DFT results

According to r2SCAN+rVV10 with HSE06 band edges, a substitutional fluorine impurity at the selenium site in Ga<sub>2</sub>TeSe<sub>2</sub> in I4<sub>1</sub>md has an ε(-/+) − E<sub>v</sub> of 1.23 eV and an E<sub>c</sub> − ε(-/+) of 1.30 eV.